First-principles data

formula, system, theory, remark, result
bare (111) facet of bixbyite-structured In₂O₃, "top In atom (originally bonded to 5 O) carrying 1 hfac (the surface has 1 H on its O atoms), cell area 1.78 nm²", r²SCAN+rVV10, a state may be metastable, "Bader charge of the In atom 1.97 e; summed ligand Bader charge -0.85 e; Δz(In), outward positive 0.05 Å; shortest bond length between the In atom and the surface 2.11 Å; number of bonds still linking the In atom to the surface 5"
InF₃ (011̄2), "top In atom (originally bonded to 6 F), cell area 1.17 nm²", r²SCAN+rVV10, -, Bader charge of the In atom 2.23 e; shortest bond length between the In atom and the surface 2.08 Å